Simulation summary

Mn diffusion along the Σ3(112)[11̄0] symmetric tilt GB in fcc Cu by RPBE (remark: the same calculation in r2SCAN missed its lab check) => energy of the segregated solute minus that at its most stable site in bulk Cu -0.09 eV